Calculated properties

At the r2SCAN meta-GGA level, Ga$_{4}$In$_{2}$Ba (Immm, orthorhombic) shows a colour CIELAB (L*) of 85, a colour CIELAB (a*) of -1, a colour CIELAB (b*) of 1 and a colour CIELAB (C*) of 1.